First-principles data

- BaSiSe3 [No. 12]: LDA (remark: doubtful: it includes the strain energy of another functional's geometry) enthalpy of formation -1.11 eV per atom
- Y2Pt2In3 [No. 12]: PBEsol density of states within about 0.2 eV of the Fermi energy 0.690 states/eV per atom, polycrystalline shear modulus in the Voigt-Reuss-Hill approximation 33.43 GPa, E_Hill 90.38 GPa, Poisson's ratio (Hill) 0.352, longitudinal wave speed c_L in a polycrystal 3.816 km/s, aggregate shear-wave velocity V_S 1.825 km/s